First-principles data

Formula & System & Functional & Remark & Result \\
\hline
interstitial C near SiO₂ on the (0001) and (000-1) faces of 4H-SiC & 2.1 Å into the amorphous SiO2 from interface 1, the Si face, (0001), of 4H-SiC against SiO2, bonded to 1 O at charge +2, bonded to 1 H + 1 O + 1 Si at charge -1 & TASK & one site in one model; its rebonding leaves an atom further out short of a bond; the defect moves or rebonds away from this site; its depth differs with its charge; the same calculation in HSE06 missed its lab check & defect effective U parameter centered on charge state +1 -1.41 eV \\
substitutional N on an O site near the amorphous Al₂O₃/amorphous InGa₃Zn₂O₈ interface & mixed Ga/In/Zn coordination (1/2/1), 6.3 Å inside a-InGa₃Zn₂O₈ from interface 1 & HSE06 & one site in one model; includes a wider rearrangement of the stack; not converged with the cell's size; an unsure charge correction; its depth differs with its charge; this method missed its lab check & defect effective U parameter centered on charge state +2 -0.93 eV \\
interstitial oxygen near the interface between amorphous HfO₂ and the underlying amorphous InGaZnO₄ & 1.1 Å inside amorphous InGaZnO₄ from interface 1, 1×Hf + 1×O + 1×Zn bonding in charge state +2, 2×In + 1×Zn in charge state -2 & r2SCAN & one site in one model; includes a wider rearrangement of the stack; the defect moves or rebonds away from this site; not converged with the cell's size; the same calculation in HSE06 missed its lab check & defect effective U parameter centered on charge state +1 -0.18 eV; defect effective U parameter centered on charge state 0 0.14 eV; defect effective U parameter centered on charge state -1 0.35 eV \\
N vacancy near the interface of Si₃N₄ on the polar faces of Al₀.₂₅Ga₀.₇₅N & 5.0 Å into amorphous Si₃N₄ from interface 1 (metal-polar Al₀.₂₅Ga₀.₇₅N(0001)/Si₃N₄), site bonded to 3 Si & TASK & one site in one model; includes a wider rearrangement of the stack; the same calculation in HSE06 missed its lab check & defect effective U parameter centered on charge state 0 0.92 eV \\
an O vacancy near the interface of amorphous ZrO2 on amorphous SiO2 & 5.7 Å into the amorphous ZrO2 from interface 2, at a site bonded to 3 Zr & r2SCAN & one site in one model; the same calculation in HSE06 missed its lab check & defect effective U parameter centered on charge state 0 0.96 eV; defect effective U parameter centered on charge state -1 0.15 eV \\
vacant O site near the interface of orthorhombic-phase Hf₀.₅Zr₀.₅O₂(100) on amorphous Al₂O₃ & 3.3 Å into orthorhombic Hf₀.₅Zr₀.₅O₂ from interface 1, site bonded to 1 Hf + 2 Zr & r2SCAN & one site in one model; the same calculation in HSE06 missed its lab check & defect effective U parameter centered on charge state +1 0.52 eV; defect effective U parameter centered on charge state 0 0.90 eV; defect effective U parameter centered on charge state -1 -0.01 eV \\
interstitial O in amorphous In-Ga oxide (In:Ga = 1:1) & at a site where it rests at charge 0 as a peroxide ion, with O bonded to Ga at 2.00 Å, In at 2.16 Å, and O bonded to In at 2.22 Å, In at 2.34 Å, In at 2.53 Å & DD-PBE0 & a learned potential made the glass; not checked against measurements, and a related check on crystals missed; a single hole may be bound too weakly; one site in one model; includes a lasting rearrangement of the glass & effective Hubbard correlation energy U of the defect -1.26 eV \\
O interstitial defect in the vicinity of the monoclinic HfO₂(001)/a-SiO₂ interface & 2.3 Å into the monoclinic HfO2 from interface 2, bonded to 3 Hf at charge 0, bonded to 3 Hf at charge -2 & HSE06 & one site in one model; the defect moves or rebonds away from this site; its depth differs with its charge; this method missed its lab check & defect effective U parameter centered on charge state -1 -0.33 eV \\
an O vacancy near the interface of SiO2 on the polar faces of Al0.25Ga0.75N & 2.7 Å into the amorphous SiO2 from interface 2, the N face, (000-1), of Al0.25Ga0.75N against SiO2, at a site bonded to 2 Si & HSE06 & one site in one model; includes a wider rearrangement of the stack; not converged with the cell's size; this method missed its lab check & defect effective U parameter centered on charge state +1 -1.77 eV \\
a P vacancy near the interface of Al2O3 on In-terminated InP(001) & 1.9 Å into the InP from interface 2, the lower cation-terminated (001) face of InP against Al2O3, at a site bonded to 4 In & r2SCAN & one site in one model; the same calculation in HSE06 missed its lab check & defect effective U parameter centered on charge state -2 0.03 eV \\
O monovacancy near the interface of HfO₂-capped, Ga-terminated GaAs(001) & 3.5 Å into the amorphous HfO2 from interface 2, the lower cation-terminated (001) face of GaAs against HfO2, at a site bonded to 2 Hf & HISS & one site in one model; includes a wider rearrangement of the stack; the defect moves or rebonds away from this site; a lower structure may be missing; the same calculation in HSE06 missed its lab check & defect effective U parameter centered on charge state +1 -0.44 eV \\
interstitial H atom near the interface of SiO₂ with GaN(1-100) & 3.3 Å deep in the amorphous SiO₂ measured from interface #1, number of bonds: 1 to O for charge +1 e, 1 to Si for charge -1 e & HSE06 & one site in one model; its depth differs with its charge; this method missed its lab check & defect effective U parameter centered on charge state 0 -3.12 eV \\
near-interface oxygen vacancy in a-La₂O₃/a-SiO₂ & at a depth of 6.0 Å in amorphous SiO₂ from interface 1, 2-fold coordinated by Si & HSE06 & one site in one model; this method missed its lab check & defect effective U parameter centered on charge state +1 -0.73 eV; defect effective U parameter centered on charge state 0 6.35 eV; defect effective U parameter centered on charge state -1 -1.97 eV \\
O vacancy close to the Si(110)/SiO₂ interface & at a depth of 2.4 Å in amorphous SiO₂ from interface 1, 2-fold coordinated by Si & HSE06 & one site in one model; not converged with the cell's size; this method missed its lab check & defect effective U parameter centered on charge state +1 -2.72 eV \\
interstitial hydrogen near the interface between amorphous Y₂O₃ and the underlying amorphous SiO₂ & 3.8 Å deep in the amorphous Y₂O₃ measured from interface #1, number of bonds: 1 to O for charge +2 e, 3 to Y for charge -1 e & r2SCAN & one site in one model; includes a wider rearrangement of the stack; the H stays a proton, with its electrons on the stack's own atoms; not converged with the cell's size; its depth differs with its charge; the same calculation in HSE06 missed its lab check & defect effective U parameter centered on charge state 0 -2.11 eV \\
O vacancy near the interface of HfO2/SiO2 on Si(001) (model 2) & d = 2.8 Å into a-SiO₂ from the second SiO₂–HfO₂ interface (#3), 2 Si nearest neighbours & TASK & one site in one model; the carrier is trapped on other atoms nearby; its rebonding leaves an atom further out short of a bond; the defect moves or rebonds away from this site; not converged with the cell's size; the same calculation in HSE06 missed its lab check & defect effective U parameter centered on charge state +1 -3.07 eV \\
self-trapped holes (a peroxide at charge +2) in amorphous In-Ga-Zn oxide (In:Ga:Zn = 1:1:2) & on atoms within a few Å of an O site at the valence band maximum, originally bonded to Zn at 1.95 Å, Zn at 2.02 Å, In at 2.12 Å and In at 2.35 Å & HSE06 (relaxed in HSE06) & a learned potential made the glass; not checked against measurements, and a related check on crystals missed; one site in one model & effective Hubbard correlation energy U of the defect -0.51 eV \\
near-interface P_In in the pseudomorphic In₀.₅Ga₀.₅As/InP(001) heterostructure & d = 6.8 Å from interface 1 into InP, NN: 4 P & HISS & one site in one model; the same calculation in HSE06 missed its lab check & defect effective U parameter centered on charge state +1 0.14 eV; defect effective U parameter centered on charge state 0 0.73 eV \\
an O vacancy near the interface of amorphous Al2O3 on ZnO(11-20) & 0.5 Å into the ZnO from interface 1, at a site bonded to 1 Al + 3 Zn & HSE06 & one site in one model; this method missed its lab check & defect effective U parameter centered on charge state +1 -0.40 eV \\
interstitial fluorine near the interface between amorphous Al₂O₃ and the underlying amorphous InGaZnO₄ & 6.3 Å past interface 2 into the amorphous InGaZnO₄, for q = +1 bound to 2 In, for q = -1 bound to 2 In + 1 Zn & TASK & one site in one model; includes a wider rearrangement of the stack; involves a charge at which the stack's own anions bond to each other; the defect moves or rebonds away from this site; not converged with the cell's size; its depth differs with its charge; the same calculation in HSE06 missed its lab check & defect effective U parameter centered on charge state 0 -1.04 eV \\
interstitial oxygen near the interface between amorphous Al₂O₃ and the underlying amorphous InGaZn₄O₇ & distance to interface 1 = 0.1 Å, in a-Al₂O₃, CN(O) = 2 at q = +2, CN(Al) = 2 and CN(Zn) = 3 at q = -2 & r2SCAN & one site in one model; not converged with the cell's size; its depth differs with its charge; the same calculation in HSE06 missed its lab check & defect effective U parameter centered on charge state +1 -0.56 eV \\
N vacancy close to the Si(001)/Si₂N₂O interface & at a depth of 1.4 Å in amorphous Si₂N₂O from interface 1, 3-fold coordinated by Si & HISS & one site in one model; includes a wider rearrangement of the stack; the same calculation in HSE06 missed its lab check & defect effective U parameter centered on charge state 0 -0.74 eV \\
a Si vacancy near the interface of Al2O3 on 4H-SiC(0001) & 5.9 Å into the 4H-SiC from interface 1, the Si face, (0001), of 4H-SiC against Al2O3, at a site bonded to 4 C & HISS & one site in one model; the defect moves or rebonds away from this site; the same calculation in HSE06 missed its lab check & defect effective U parameter centered on charge state +1 0.85 eV; defect effective U parameter centered on charge state 0 -0.42 eV; defect effective U parameter centered on charge state -1 0.84 eV \\
O interstitial in amorphous Ga₂O₃ & where it rests as peroxide at charge 0, bond lengths O–Ga 1.93, 1.95 Å on one end and O–Ga 1.93 Å on the other & r2SCAN & a learned potential made the glass; not checked against measurements, and a related check on crystals missed; a single hole may be bound too weakly; one site in one model; includes a lasting rearrangement of the glass & effective Hubbard correlation energy U of the defect -0.45 eV \\
near-interface oxygen vacancy in a-ZrO₂/a-Al₂O₃ & at a depth of 2.0 Å in amorphous ZrO₂ from interface 1, 3-fold coordinated by Zr & HSE06 & one site in one model; a lower electronic state wasn't relaxed; not converged with the cell's size; this method missed its lab check & defect effective U parameter centered on charge state -1 0.27 eV \\
W replacing Hf near the interface of amorphous HfO₂ on a single WSe₂ layer & at a depth of 1.8 Å in amorphous HfO₂ from interface 1, 5-fold coordinated by O & HSE06+D3(BJ) & one site in one model; includes a wider rearrangement of the stack; not converged with the cell's size; this method missed its lab check & defect effective U parameter centered on charge state 0 0.42 eV; defect effective U parameter centered on charge state -1 -0.07 eV \\
O_i near a-Al₂O₃ on β-Ga₂O₃(-201) & 4.2 Å into the β-Ga2O3 from interface 1, bonded to 2 O at charge +2, bonded to 3 Ga at charge -2 & HSE06 & one site in one model; its depth differs with its charge; this method missed its lab check & defect effective U parameter centered on charge state +1 0.74 eV; defect effective U parameter centered on charge state 0 2.06 eV \\
interstitial hydrogen near the interface between amorphous Al₂O₃ and the underlying amorphous Si₃N₄ & 3.8 Å deep in the amorphous Si₃N₄ measured from interface #2, number of bonds: 1 to N for charge +1 e, 1 to Si for charge -1 e & HSE06 & one site in one model; its rebonding leaves an atom further out short of a bond; the H stays a proton, with its electrons on the stack's own atoms; not converged with the cell's size; its depth differs with its charge; this method missed its lab check & defect effective U parameter centered on charge state 0 -2.47 eV \\
O vacancy near the interface of SiO2 on Si3N4 (model 2) & at a depth of 1.3 Å in amorphous SiO₂ from interface 1, 2-fold coordinated by Si & r2SCAN & one site in one model; includes a wider rearrangement of the stack; the same calculation in HSE06 missed its lab check & defect effective U parameter centered on charge state -1 0.66 eV \\
interstitial H atom near the interface of Al₂SiO₅ with GaN(0001) & amorphous Al₂SiO₅ side of interface 2, 2.8 Å in, GaN N face (000-1), bonds to 1 O when q = +1, to 1 Al when q = -1 & r2SCAN & one site in one model; its depth differs with its charge; the same calculation in HSE06 missed its lab check & defect effective U parameter centered on charge state 0 -3.73 eV \\
interstitial indium near the interface between amorphous HfO₂ and the underlying amorphous In₃GaZn₂O₈ & 5.3 Å into the amorphous HfO2 from interface 1, bonded to 6 O at charge +3, bonded to 1 Hf + 4 O at charge +1 & r2SCAN & one site in one model; includes a wider rearrangement of the stack; the defect moves or rebonds away from this site; not converged with the cell's size; its depth differs with its charge; the same calculation in HSE06 missed its lab check & defect effective U parameter centered on charge state +2 -0.61 eV \\
interstitial O in amorphous In-Ga-Zn oxide (In:Ga:Zn = 3:2:1) & at a site where it rests at charge 0 as a peroxide ion, with O bonded to In at 2.11 Å, In at 2.34 Å, In at 2.56 Å, and O bonded to In at 2.17 Å, In at 2.26 Å, In at 2.31 Å & HISS & a learned potential made the glass; not checked against measurements, and a related check on crystals missed; a single hole may be bound too weakly; one site in one model; a lower form exists; includes a lasting rearrangement of the glass & effective Hubbard correlation energy U of the defect -0.75 eV \\